Calculated properties

amorphous InGaZnO4 with a low mass density of 4.75 g cm⁻³, hydroxyl's O at an O vacancy holding two H (charge +2) by DFT-r2SCAN (remark: such values missed their lab check; a learned potential made the glass; some sites include a lasting rearrangement of the glass) -> ¹⁷O NMR quadrupolar coupling magnitude abs(C_Q), averaged over 8 sites 6.62 MHz, smallest magnitude of C_Q = e²qQ/h for ¹⁷O among 8 sites 3.78 MHz, unsigned ¹⁷O QCC (C_Q), max. over 8 sites 8.11 MHz, ¹⁷O C_Q magnitude std. dev. (1σ, 8 sites) 1.44 MHz
non-crystalline In-Zn oxide of metal composition In:Zn = 1:3, O atom (of those within 4 Å) whose 1s level changes most at an O vacancy holding one H (charge +1) by HSE06 on r²SCAN geometries (remark: such values missed their lab check; a learned potential made the glass; some sites aren't minima in HSE06; some sites include a lasting rearrangement of the glass) -> ¹⁷O NMR quadrupolar coupling magnitude abs(C_Q), averaged over 12 sites 3.39 MHz, smallest magnitude of C_Q = e²qQ/h for ¹⁷O among 12 sites 1.16 MHz, unsigned ¹⁷O QCC (C_Q), max. over 12 sites 5.22 MHz, ¹⁷O C_Q magnitude std. dev. (1σ, 12 sites) 1.16 MHz